Calculated properties

Crystal; Space group; System; Functional; Remark; Result
Rb2SnBrClI4; I4mm; -; r2SCAN+D3(BJ); doubtful; hole mass (harmonic mean over directions) 0.791 m_e
Cd3SnTe4; R3m; constrained to the SnGe3Te4 lattice; DFT-PBEsol; -; theoretical band gap 0.0 eV
Ni3Ir; Pmm2; on the lattice of Ru3Ir; DFT (r2SCAN); -; theoretical band gap 0.0 eV
ordered WSe1.5Te0.5; Imm2; biaxially strained by -3.6% in the (010) plane; PBE+D3(BJ); -; "longest distance from Se to its first shell of neighbours 2.528 Å; strain normal to the (010) plane 1.542 %"